Calculated properties

Ti2AlN in P6_3/mmc, #194, MAX phase, tensile loading along [2-1-10] under uniaxial-stress conditions | r2SCAN | lateral strain in the [0001] direction at 15% elongation: -3.6 % | lateral strain in the [0001] direction at 17.5% elongation: -4.1 %